Computed values

rev-vdW-DF2 predicts that InI3 (No. 14) ((001) plane strained biaxially by +3%, remaining dimensions unchanged) has a strain energy of 3.963 meV per atom and an avg. in-plane stress (+ = tension) of 0.447 GPa.
PET-OMAD-S (machine-learned potential) predicts that cubic perovskite RbZnF3 (+1% equibiaxial strain in (110)) has a strain energy of 1.163 meV per atom and an avg. in-plane stress (+ = tension) of 1.327 GPa.
TPSS gives Ga2Al2Sb3P (P3m1) (+1.5% biaxial strain in the (0001) plane) (remark: doubtful: it includes the strain energy of another functional's geometry) a strain energy of 0.313 meV per atom.
PET-OMat-S (machine-learned potential) gives CoAl (No. 198) (+3.6% equibiaxial strain in (111)) a strain energy of 22.24 meV per atom and an avg. in-plane stress (+ = tension) of 7.829 GPa.